Q: What does HSE06 hybrid DFT give for interstitial hydrogen in low-density amorphous InGaZnO4 (5.53 g/cm³) (number of atoms: 168, sample index: 5, Fermi level: CBM, reference: ½H2) (remark: a learned potential made the glass; the activation energy is too high, to judge by measurements)?
A: The E_form,min + E_mig (long-range), charge +1 is 0.26 eV.